First-principles data

With ωB97M(2) with measured sublimation enthalpies and rev-vdW-DF2's formation energy of the solid, we obtain for the reaction MoOCl4(g) + 7/3 SiH3CH3(g) → MoSi2(s) + 1/3 SiCl3CH3(g) + CO(g) + 3 H2(g) + CH4(g) + 3 HCl(g) (remark: the same calculation in ωB97M-V missed its lab check) a ΔHr at 298 K of -1.28 eV. With r²SCAN with semicore states, we obtain for an O atom (bonded to 3 In and 1 Ga at 1.90 to 2.26 Å) in amorphous mixed oxide of indium, gallium and zinc in the atomic proportions 3:1:1 (pristine structure from quench run 6) (remark: such values missed their lab check; a learned potential made the glass) a C_Q (e²qQ/h) of ¹⁷O of -1.53 MHz. With DD-PBE0 on HSE06 geometries, we obtain for the Mg–N complex (Mg_In–N_O) in cubic In2O3 (charge +2, spin 1, on the In site with 6 O at a mean 2.19 Å, about C1 symmetry, nucleus: In with 5 O at 2.09 to 2.19 Å and 1 N at 2.55 Å, 2.55 Å from the atom with the most spin) a quadrupolar coupling constant CQ of ¹¹⁵In of 282 MHz and a Voronoi atomic spin population ρ of 0.017 electrons. With r²SCAN, we obtain for a Ga atom (bonded to 4 O; 3.05 Å from the defect) at an O vacancy (charge +2; the missing O was bonded to 1 In and 2 Ga; nearest metals Ga at 2.1 Å, In at 2.3 Å, Ga at 3.1 Å, Ga at 3.5 Å and In at 3.6 Å) in amorphous In-Ga mixed oxide with a molar In-to-Ga ratio of 1:5 (remark: such values missed their lab check; a learned potential made the glass) a quadrupole interaction constant C_Q of the ⁷¹Ga nucleus of -31.6 MHz and an electric field gradient asymmetry parameter of 0.77. Calculations on Mn migration by the vacancy mechanism in TiSi2 [Cmcm] (on Ti's site, paired with a vacancy of Ti, axes a < c < b) with optB86b-vdW on r²SCAN geometries (remark: not checked against measurements) yield a solute–vacancy binding energy (positive = attractive) of 0.04 eV. Calculations on an O atom (bonded to 1 In, 1 Ga and 1 Zn at 1.80 to 2.15 Å) in amorphous In-Ga-Zn oxide (In:Ga:Zn = 4:1:1) (defect-free, quenched sample 6) with LAK on r²SCAN geometries (remark: such values missed their lab check; a learned potential made the glass) yield a C_Q (e²qQ/h) of ¹⁷O of 5.37 MHz. With HSE06 on r²SCAN geometries, we obtain for an O atom (bonded to 1 In and 3 Ga; to 3 Ga without the defect; 2.60 Å from the defect) at interstitial H (charge -1; as H on metal; nearest metals In at 1.9 Å, In at 1.9 Å, Ga at 2.3 Å, In at 3.2 Å and Ga at 3.3 Å) in amorphous In-Ga mixed oxide with a molar In-to-Ga ratio of 2:1 (remark: such values missed their lab check; a learned potential made the glass; usually not the lowest form at this charge) a C_Q (e²qQ/h) of ¹⁷O of 3.58 MHz. With HSE, we obtain for substitutional Au on the Zn site (Au_Zn) in ZnO (spin-polarized, total moment 0 μB at charge state +1 and 1 μB at charge state 0) a charge-state transition level (+/0) referenced to the VBM of 1.01 eV and a charge-state transition level (+/0) under the CBM of 1.53 eV. Calculations on the P_Si–H complex near the interface between SiO2 and the polar faces of 4H-SiC (5.8 Å from the SiO2/4H-SiC(0001) Si-face interface (interface 1), on the 4H-SiC side) with HSE (remark: one site in one model; shallow levels aren't counted; the passivant doesn't stay bonded at the defect) yield a favoured charge state with the Fermi energy at the 4H-SiC VBM of 2 e and a stable charge q for a Fermi energy at the 4H-SiC conduction-band edge of 0.00 e. Calculations on an O atom (bonded to 1 In, 1 Ga and 2 Zn; 3.85 Å from the defect) at interstitial H (charge -1; as a hydroxyl; nearest metals Ga at 2.1 Å, Ga at 2.3 Å, In at 2.4 Å, Zn at 2.7 Å and Zn at 3.2 Å) in amorphous mixed oxide of indium, gallium and zinc in the atomic proportions 2:3:1 with r²SCAN (remark: such values missed their lab check; a learned potential made the glass; the structure isn't a minimum in HSE06; metals trap two of the electrons, and in HSE06 such forms are almost never as stable as charge +1) yield a C_Q (e²qQ/h) of ¹⁷O of -4.72 MHz and an electric field gradient asymmetry parameter of 0.31. Calculations on the reaction CH3CH2OH* → CH3CHOH* + H* on Mo(110) precovered with 2.9 (CH3)3CN per nm² (1.75 nm² cell) with RPBE//rev-vdW-DF2 (remark: not checked against measurements) yield an energy change of the surface reaction, each species adsorbed on its own of 0.05 eV. With DD-PBE0, we obtain for substitutional N on the O site in amorphous In-Zn-O (In:Zn = 1:2) (averaged across sites) (remark: a learned potential made the glass; not checked against measurements, and a related check on crystals missed; a single hole may be bound too weakly) a correlation energy U including structural relaxation of -0.18 eV.